Simulation summary

Ga2TeS, Ge substituting for Ga (next to 1 Ga, 1 S and 2 Te) in a sheet, 1 in 16 by r2SCAN+SOC (remark: doubtful: it includes the strain energy of another functional's geometry) -> energy of substitution 1.65 eV